{"formula": "V3N", "sg": "P6_322", "xc": "PBEsol+SOC", "density of electronic states g(E) within roughly 0.2 eV on either side of the Fermi level [states/eV per atom]": 1.131}
{"formula": "Nb3B4", "sg": "Immm", "xc": "r2SCAN+rVV10+SOC", "density of electronic states g(E) within roughly 0.2 eV on either side of the Fermi level [states/eV per atom]": 0.282}